* amorphous 2:1:3 indium-gallium-zinc oxide, O atom (bonded to 3 In and 1 Zn; 2.86 Å from the defect) at an O vacancy holding two H (charge +2; as one H on metal and a hydroxyl; the missing O was bonded to 1 In and 2 Zn; nearest metals Zn at 1.9 Å, In at 2.2 Å, Zn at 2.4 Å, In at 3.1 Å and Zn at 3.6 Å): LAK on r2SCAN geometries (remark: such values missed their lab check; a learned potential made the glass) ¹⁷O quadrupole coupling constant (C_Q) 3.37 MHz
* bixbyite Dy2O3, Sn incorporated on the Dy sublattice, 8a site, CN = 6 (O), d_avg = 2.28 Å: DD-RSH-CAM (remark: this method missed its lab check) most positive thermodynamically stable charge state 1 e, lowest charge state that is stable -1 e